Calculated properties

* C16H24Cl2N2O4 (space group P-1), +2% biaxial strain in the (001) plane, other dimensions held: PBEsol+D3(BJ) calculated band gap 1.58 eV